Crystal & Symmetry & Theory & Result \\
\hline
lanthanum yttrium selenide LaYSe$_{3}$ & No. 62 & r2SCAN+rVV10 & specific heat c$_{v}$ at 298 K 0.259 J/(g K) \\
AlBBaF$_{2}$O$_{3}$ & No. 190 & DFT (r2SCAN) & piezoelectric stress coefficient e$_{33}$ maximized over crystal orientation 0.13 C/m2; highest longitudinal piezoelectric charge constant d 1.6 pC/N; largest piezoelectric shear constant d 3.1 pC/N; magnitude of d$_{h}$ 0.0 pC/N; highest longitudinal piezoelectric coefficient g 20.0 mV m/N; largest squared electromechanical coupling coefficient for thickness vibration 0.1 % \\
iron arsenide FeAs$_{4}$ & No. 20 & DFT (r2SCAN) & piezoelectric stress coefficient e$_{33}$ maximized over crystal orientation 0.03 C/m2; highest longitudinal piezoelectric charge constant d 0.7 pC/N; largest piezoelectric shear constant d 3.7 pC/N; magnitude of d$_{h}$ 0.0 pC/N; highest longitudinal piezoelectric coefficient g 2.4 mV m/N; largest squared electromechanical coupling coefficient for thickness vibration 0.0 % \\
Ca3Mn2O7 & I4/mmm & r2SCAN+U and PBEsol+U & static ε$_{r}$ 33.4 \\